DFT results

DFT (r2SCAN) gives an In atom (neighbours O at 2.09, 2.10, 2.15, 2.29, 2.29 and 2.43 Å; nearest metal Zn at 2.98 Å; 4.87 Å from the defect) at an O vacancy holding one H (charge 0; as H on metal; the missing O was bonded to 2 Ga and 1 Zn; nearest metals Ga at 1.8 Å, Ga at 2.0 Å, Zn at 2.3 Å, In at 3.4 Å and In at 3.9 Å) in a-InGaZnO4 at a low density of 5.24 g/cm³ (remark: a learned potential made the glass; it may ionize in a larger cell; this form is never the stable one in HSE06) an integrated s spin density within the atom's PAW sphere of 0.004 electrons, a p-projected spin density integrated over the atomic PAW sphere of 0.002 electrons and a d spin density integrated over the atom's PAW sphere of 0.001 electrons.

hybrid DFT (HSE06) predicts that H_i in hafnium oxide (HfO2) (space group Pca2_1) (charge 0, spin 1/2, about C1 symmetry, nucleus: Hf with 7 O at 2.03 to 2.27 Å, 4.66 Å from the atom with the most spin) (remark: hardly checked against measurements for such a metal; this charge is never the stable one; the electron may be partly the host's own; the orbital term is left out, and may be large; the isotropic part lacks core polarization) has a ¹⁷⁷Hf Fermi contact hyperfine interaction of 20.5 MHz and a dipolar ¹⁷⁷Hf hyperfine coupling constant T (A∥ = a_iso + 2T) of 0.64 MHz.

r2SCAN on HSE06 geometries predicts that C on Si's site next to Mg on Si's site in alpha-quartz SiO2 (space group P3221) (charge -1, spin 1/2, about C1 symmetry, nucleus: O with 1 Si at 1.66 Å, with the most spin) has a ¹⁷O quadrupole coupling constant of -15.0 MHz and a net spin within the atom's Voronoi cell of 0.893 electrons.